DFT results

hydroxylated m-ZrO₂(1̄11) with 4.5 × 10¹⁴ bridging OH/cm², MoO2Cl2 adsorbed on a full inhibitor layer of butanethiol (bound by BuSH + OH* → C4H9S* + H2O; 3.0 per nm²), less one molecule per cell,, 1.33 nm² supercell by transition-state theory on rev-vdW-DF2//r²SCAN+rVV10 (remark: not checked against measurements; with estimated vibrations) → activation energy for molecular desorption from the Arrhenius equation at 400 °C 1.92 eV, lg(k_des/s⁻¹), molecular desorption, T = 250 °C 0.1, lg(k_des/s⁻¹), molecular desorption, T = 400 °C 4.3, lg(k_des/s⁻¹), molecular desorption, T = 550 °C 6.9
clean Pt(111), butanethiol adsorbed, 1.07 nm² supercell by transition-state theory on rev-vdW-DF2//r²SCAN+rVV10 (remark: this method missed its lab check on desorption; its electronic state is in doubt) → activation energy for molecular desorption from the Arrhenius equation at 250 °C 1.61 eV, lg(k_des/s⁻¹), molecular desorption, T = 150 °C -1.2, lg(k_des/s⁻¹), molecular desorption, T = 250 °C 2.5, lg(k_des/s⁻¹), molecular desorption, T = 350 °C 5.0, lg(k_des/s⁻¹), molecular desorption, T = 450 °C 6.7
bare W(110), HfI4 adsorbed on a full inhibitor layer of bis(dimethylamino)dimethylsilane (bound by SiMe2(NMe2)2 → SiC4H12N* + C2H6N*; 1.3 per nm²), less one molecule per cell,, 1.48 nm² cell by transition-state theory on rev-vdW-DF2//r²SCAN+rVV10 (remark: not checked against measurements; with estimated vibrations) → activation energy for molecular desorption from the Arrhenius equation at 250 °C 3.92 eV, lg(k_des/s⁻¹), molecular desorption, T = 150 °C -27.9, lg(k_des/s⁻¹), molecular desorption, T = 250 °C -19.0, lg(k_des/s⁻¹), molecular desorption, T = 350 °C -12.9
clean (100) surface of TiN, MoCl5 adsorbed on a full inhibitor layer of pyrrole (bound by pyrrole → C4H4N* + ½ H2; 3.9 per nm²), 1.78 nm² supercell by transition-state theory on r²SCAN+rVV10 (remark: not checked against measurements; with estimated vibrations) → activation energy for molecular desorption from the Arrhenius equation at 400 °C 2.18 eV, log10(ν_des / s⁻¹) for desorption of the intact molecule at 400 °C 19.3, lg(k_des/s⁻¹), molecular desorption, T = 250 °C -1.8, lg(k_des/s⁻¹), molecular desorption, T = 400 °C 2.9, lg(k_des/s⁻¹), molecular desorption, T = 550 °C 5.9
bare Mo(110), H2 adsorbed on a full inhibitor layer of 1,3-dimethylimidazol-2-ylidene (bound by IMe → C5H7N2* + ½ H2; 2.6 per nm²), 1.54 nm² cell by transition-state theory on r²SCAN+rVV10 (remark: this method missed its lab check on layers' densities and losses) → activation energy for molecular desorption from the Arrhenius equation at 250 °C 0.00 eV, log10(ν_des / s⁻¹) for desorption of the intact molecule at 250 °C 12.8, lg(k_des/s⁻¹), molecular desorption, T = 150 °C 12.7, lg(k_des/s⁻¹), molecular desorption, T = 250 °C 12.7, lg(k_des/s⁻¹), molecular desorption, T = 350 °C 12.7, lg(k_des/s⁻¹), molecular desorption, T = 450 °C 12.7
bare a-Al₂O₃, methoxo(methyl)bis(methylcyclopentadienyl)hafnium adsorbed, 1.11 nm² supercell by transition-state theory on r²SCAN+rVV10 (remark: one patch of a glass that a learned potential made; the adsorbed molecule has a nearly broken bond) → activation energy for molecular desorption from the Arrhenius equation at 250 °C 2.68 eV, log10(ν_des / s⁻¹) for desorption of the intact molecule at 250 °C 20.8, lg(k_des/s⁻¹), molecular desorption, T = 150 °C -11.1, lg(k_des/s⁻¹), molecular desorption, T = 250 °C -5.0, lg(k_des/s⁻¹), molecular desorption, T = 350 °C -0.8, lg(k_des/s⁻¹), molecular desorption, T = 450 °C 2.1
clean Ru(0001), bis(ethylcyclopentadienyl)ruthenium adsorbed on a full inhibitor layer of N,N-dimethylaniline (bound by PhNMe2 → C8H10N* + ½ H2; 1.9 per nm²), less one molecule per cell,, 1.57 nm² supercell by transition-state theory on rev-vdW-DF2//r²SCAN+rVV10 (remark: not checked against measurements; with estimated vibrations) → activation energy for molecular desorption from the Arrhenius equation at 250 °C 0.76 eV, lg(k_des/s⁻¹), molecular desorption, T = 150 °C 9.1, lg(k_des/s⁻¹), molecular desorption, T = 250 °C 10.9, lg(k_des/s⁻¹), molecular desorption, T = 350 °C 12.1
H-terminated Si(100)-(2×1), one H per surface dimer atom, dimethylbis(methylcyclopentadienyl)hafnium adsorbed, 1.18 nm² supercell by transition-state theory on r²SCAN+rVV10 (remark: not checked against measurements; crowded by its periodic images) → activation energy for molecular desorption from the Arrhenius equation at 250 °C 0.47 eV, log10(ν_des / s⁻¹) for desorption of the intact molecule at 250 °C 17.5, lg(k_des/s⁻¹), molecular desorption, T = 150 °C 11.9, lg(k_des/s⁻¹), molecular desorption, T = 250 °C 13.0
amorphous Si₃N₄ with 4.3 NH₂ and 4.3 NH per 100 Å² of surface, H2 adsorbed on a full inhibitor layer of HCOOH (bound by HCOOH + NH2* → CHO2* + NH3; 4.3 per nm²), 1.16 nm² supercell by transition-state theory on ωB97M-V//r²SCAN+rVV10 (remark: r2SCAN+rVV10 missed its lab check on layers' densities and losses; one patch of a glass that a learned potential made; the slab has a lower form) → activation energy for molecular desorption from the Arrhenius equation at 250 °C 0.03 eV, lg(k_des/s⁻¹), molecular desorption, T = 150 °C 12.7, lg(k_des/s⁻¹), molecular desorption, T = 250 °C 12.8, lg(k_des/s⁻¹), molecular desorption, T = 350 °C 12.8, lg(k_des/s⁻¹), molecular desorption, T = 450 °C 12.8
amorphous TiO₂ with 4.1 OH/nm², MoO2Cl2 adsorbed on a full inhibitor layer of ethanol (bound by EtOH + OH* → C2H5O* + H2O; 4.1 per nm²), 1.46 nm² supercell by transition-state theory on ωB97M-V//r²SCAN+rVV10 (remark: not checked against measurements; one patch of a glass that a learned potential made; with estimated vibrations) → activation energy for molecular desorption from the Arrhenius equation at 400 °C 0.98 eV, lg(k_des/s⁻¹), molecular desorption, T = 250 °C 8.4, lg(k_des/s⁻¹), molecular desorption, T = 400 °C 10.6, lg(k_des/s⁻¹), molecular desorption, T = 550 °C 11.9
amorphous Si₂N₂O substrate exposing 1.7 NH₂, 3.4 OH and 3.4 NH sites per square nanometer, AsH3 adsorbed, 1.18 nm² supercell by transition-state theory on r²SCAN+rVV10 (remark: not checked against measurements; one patch of a glass that a learned potential made; the slab has a lower form) → activation energy for molecular desorption from the Arrhenius equation at 250 °C 0.21 eV, log10(ν_des / s⁻¹) for desorption of the intact molecule at 250 °C 14.7, lg(k_des/s⁻¹), molecular desorption, T = 150 °C 12.2, lg(k_des/s⁻¹), molecular desorption, T = 250 °C 12.7, lg(k_des/s⁻¹), molecular desorption, T = 350 °C 13.0, lg(k_des/s⁻¹), molecular desorption, T = 450 °C 13.2
Cu₂O(100) with 5.6 bridging OH/nm² (model of native copper oxide), (benzene)(1,3-cyclohexadiene)ruthenium adsorbed, 1.43 nm² supercell by transition-state theory on rev-vdW-DF2//r²SCAN+rVV10 (remark: not checked against measurements) → activation energy for molecular desorption from the Arrhenius equation at 250 °C 0.63 eV, lg(k_des/s⁻¹), molecular desorption, T = 150 °C 9.9, lg(k_des/s⁻¹), molecular desorption, T = 250 °C 11.4, lg(k_des/s⁻¹), molecular desorption, T = 350 °C 12.4, lg(k_des/s⁻¹), molecular desorption, T = 450 °C 13.1